Calculated properties

Formula	Space group	Method	Remark	Volume [Å³/atom]
tetragonal Ag1 Cu2 Zn3	P4/mmm	GGA-PBEsol	-	13.3
TlSe-type In0.5Ga0.5Te	-	PET-OMat-S (machine-learned potential)	-	31.4
trigonal Al2 Ni2 Zn1	P-3m1	r²SCAN	-	13.5
orthorhombic Au1 B2 Zr2	Cmmm	PET-MAD-S 1.6 (machine-learned potential)	-	14.2
rhombohedral Cs1 Gd4 Rb3 Se8	R-3m	PET-OMat-S (machine-learned potential)	-	32.5
monoclinic Na2 S1 Se1 Sr1	C2/m	GGA-PBEsol	-	25.7
orthorhombic ordered W0.2Mo0.8Ge2	Fmmm	GGA-PBEsol	-	14.8
orthorhombic Hf1 O4 Sn1	Pnc2	HSE	-	12.0
monoclinic ordered Hf0.5Zr0.5Se2	Pc	PET-OMAD-S (machine-learned potential)	-	22.3
orthorhombic Ba3 La1 O4	Pmn21	GGA-PBEsol	-	23.4
tetragonal Ni1 Pd2 Zn3	P4/mmm	SevenNet-0 (machine-learned potential)	doubtful: it relaxed to a cell whose proportions differ from the given one's by over 8%	13.8
monoclinic B1 Cu1 S2	P21	GGA-PBEsol	-	15.2